Computed values

At the PBE level, an isolated sheet of lead(II) oxide (under an in-plane biaxial strain of +1.5%) shows a calculated lowest direct band-gap energy E$_{dir}$ of 2.314 eV. At the PBE level, Al$_{2}$NP [R$\bar{3}$m, rhombohedral] shows a lowest zone-centre optic mode frequency (negative when imaginary) of 187.5 cm-1. According to SevenNet-l3i5 (machine-learned potential), ScAl3O6 [Cm] has a Hill shear modulus of 81.01 GPa, a Young's modulus (Voigt–Reuss–Hill average) of 209.1 GPa, a ν$_{H}$ of 0.290, a longitudinal wave speed c$_{L}$ in a polycrystal of 8.871 km s⁻¹, an isotropic aggregate V$_{S}$ of 4.822 km s⁻¹ and a Debye temperature from elastic constants of 729.6 K. According to PET-MAD-S 1.6+D3(BJ) (machine-learned potential), RbCs4F3Br2 [P4/mmm] has a formation enthalpy of -2.53 eV per atom.